{"compound": "a-Ge–Se (16 at.% Ge and 84 at.% Se)", "method": "r²SCAN+D3", "remark": "a learned potential made the glass", "calculated band gap (tail states excluded) [eV]": 1.702}
{"compound": "a-Ge–Sb–Te (36 at.% Ge, 6 at.% Sb and 58 at.% Te)", "method": "r²SCAN+D3", "remark": "a learned potential made the glass", "calculated band gap (tail states excluded) [eV]": 0.929}
{"compound": "a-Ge–Si–Sb–Te–Se (35 at.% Ge, 13 at.% Si, 11 at.% Sb, 11.5 at.% Te and 29.5 at.% Se)", "method": "r²SCAN+D3", "remark": "a learned potential made the glass", "calculated band gap (tail states excluded) [eV]": 1.206}
{"compound": "a-As–Sb–S (36 at.% As, 11 at.% Sb and 53 at.% S)", "method": "HSE06", "remark": "a learned potential made the glass", "calculated band gap (tail states excluded) [eV]": 2.432}
{"compound": "a-Si–As–S (18 at.% Si, 29 at.% As and 53 at.% S)", "method": "HSE06", "remark": "a learned potential made the glass", "calculated band gap (tail states excluded) [eV]": 2.916}
{"compound": "amorphous Ge29Ga8As7S31.9Te24.1", "method": "r²SCAN+D3", "remark": "a learned potential made the glass", "calculated band gap (tail states excluded) [eV]": 1.353}
{"compound": "a-Ge–As–Sb–Te (29 at.% Ge, 13 at.% As, 13 at.% Sb and 45 at.% Te)", "method": "HSE06", "remark": "a learned potential made the glass", "calculated band gap (tail states excluded) [eV]": 1.277}
{"compound": "a-Ga–Si–Te–Se (5 at.% Ga, 14 at.% Si, 72.1 at.% Te and 8.9 at.% Se)", "method": "HSE06", "remark": "a learned potential made the glass", "calculated band gap (tail states excluded) [eV]": 1.451}
{"compound": "a-As–Sb–Se (39 at.% As, 7 at.% Sb and 54 at.% Se)", "method": "HSE06", "remark": "a learned potential made the glass", "calculated band gap (tail states excluded) [eV]": 2.094}
{"compound": "a-Ge–Te (39 at.% Ge and 61 at.% Te)", "method": "r²SCAN+D3", "remark": "a learned potential made the glass", "calculated band gap (tail states excluded) [eV]": 0.898}
{"compound": "amorphous Ge32Se44.9S23.1", "method": "HSE06", "remark": "a learned potential made the glass", "calculated band gap (tail states excluded) [eV]": 2.511}
{"compound": "amorphous Ge21Se60S19", "method": "HSE06", "remark": "a learned potential made the glass", "calculated band gap (tail states excluded) [eV]": 2.575}